Simulation summary

formula & space group & theory & remark & energy relative to the composition-weighted average of YCuIn and YCuAl in their P-62m forms [meV/atom] \\
\hline
In$_2$AlCu$_3$Y$_3$ & Amm2 & mBEEF & doubtful: it includes the strain energy of another functional's geometry & 0.629 \\